Within r2SCAN meta-GGA, MgPd$_5$Al$_6$ (Cmmm, no. 65) is found to have a CIELAB lightness L* of 75, a colour parameter a* of -2, a b* value of 1 and a colour coordinate C* (CIELAB) of 2. Within r2SCAN+rVV10, KTl$_2$SnBr$_6$ (P2$_1$/c, no. 14) is found to have a K 3p orbital occupancy per atom of 6.0, an occupied K 3p band center relative to the valence band maximum of -13.35 eV, a Tl 6s orbital occupancy per atom of 2.0, an occupied Tl 6s band center relative to the valence band maximum of -4.34 eV, a Tl 6p orbital occupancy per atom of 0.8 and a Sn 5s orbital occupancy per atom of 1.6. Within r2SCAN meta-GGA, Hf$_2$FeCo (P4/mmm, no. 123) is found to have a computed band gap in the presence of spin-orbit coupling of 0.00 eV. Within r2SCAN+U+rVV10, Tl$_2$VCl$_5$ (P4/mmm, no. 123) is found to have an average Bader volume of Tl of 31.3 Å3, an average Bader volume of V of 9.1 Å3 and an average Bader volume of Cl of 28.2 Å3. PdSe2S4Br2 (P-1) was studied in r2SCAN+rVV10, where its valence-band separation E$_{v1}$ − E$_{v2}$ equals 0.04 eV. Within r2SCAN+U+rVV10, Cu2NpBr6 (P21/c) is found to have an E$_{hull}$ of 0.0 meV per atom, a calculated density of 5.38 g/cm3 and a formation energy per atom including spin-orbit coupling of -1.131 eV/atom. Within r2SCAN+rVV10, C4H8MgN2O8S (P-1) is found to have a principal EFG component V$_{zz}$ at the Mg site of 0.42 ×10²¹ V/m², an asymmetry parameter η of the Mg EFG tensor of 0.31, a modulus of the magnesium nuclear quadrupole coupling e²Qq/h of 2.04 MHz, a highest Mg NQR frequency of 0.601 MHz, a principal EFG component V$_{zz}$ at the S site of 22.1 ×10²¹ V/m² and an asymmetry parameter η of the S EFG tensor of 0.36. Y$_4$PtTe$_3$ (Cmmm, no. 65) was studied in r2SCAN+rVV10, where its spectral reflectance R(λ) at 450 nm equals 30 %, its spectral reflectance R(λ) at 550 nm equals 28 %, its spectral reflectance R(λ) at 633 nm equals 26 % and its spectral reflectance R(λ) at 650 nm equals 25 %. Within r2SCAN+rVV10, C$_{19}$H$_{14}$FNO$_2$ (P$\bar{1}$, no. 2) is found to have an electron effective mass at 8° from [110] of 4.9 m0, an electron effective mass at 17° from [1$\bar{1}$1] of 14 m0 and an electron effective mass m$_e$* at 18° from the (001) normal of 37 m0. Within r2SCAN+U shifted to the HSE06 gap, Mn$_2$Nb$_3$VO$_{12}$ (Pc, no. 7) is found to have a long-wavelength refractive index of 2.37, an electronic contribution to the dielectric constant of 5.63, a real part of the complex refractive index at 589 nm of 2.56, a Δn(λ → ∞) of 0.144, a Δn(589 nm) of 0.184 and a threshold energy for direct absorption of 1 per micrometer of 2.41 eV. CaTe$_2$O$_5$ (Pbcn, no. 60) was studied in r2SCAN + SOC, where its spin splitting ΔE$_{VB}$ equals 0.00 meV, its linear spin-splitting coefficient for holes equals 0.00 eV Å, its SOC-induced conduction-band spin splitting equals 0.00 meV and its k-linear conduction-band spin-splitting coefficient equals 0.00 eV Å. K4EuP2S8 (Ibam) was studied in r2SCAN+rVV10, where its saturation magnetic polarisation J$_s$ equals 0.21 T. W$_2$MoMn$_5$B$_2$ (P4/mbm, no. 127) was studied in r2SCAN meta-GGA, where its Bader partial charge averaged over W sites equals 0.44 e, its Bader partial charge averaged over Mo sites equals 0.08 e, its Bader partial charge averaged over Mn sites equals 0.21 e and its Bader partial charge averaged over B sites equals -1.00 e. Ca$_2$Ir$_4$ZnAs$_3$ (P$\bar{4}$m2, no. 115) was studied in r2SCAN meta-GGA, where its Fermi-level density of states g(E$_F$) in the presence of SOC equals 0.44 per eV per atom. LaHfPd6 (P4/mmm) was studied in r2SCAN meta-GGA, where its spectral reflectance R(λ) at 450 nm equals 58 %, its spectral reflectance R(λ) at 550 nm equals 59 %, its spectral reflectance R(λ) at 633 nm equals 55 % and its spectral reflectance R(λ) at 650 nm equals 54 %. Ca12Pd6Bi (Im-3) was studied in r2SCAN meta-GGA, where its volume equals 29 Å³/atom.